First-principles data

At the r2SCAN+U+rVV10 level, VMoF8 (space group P21/c) (remark: the magnetic order is undecided) shows a largest atomic moment of 1.53 μB, a magnetisation of 0.00 T and a lead of parallel spins over the best other order of 0.0 meV per magnetic atom.
According to r2SCAN+U, Ti2RuO5 (space group Pmn21) has a largest atomic moment of 1.07 μB.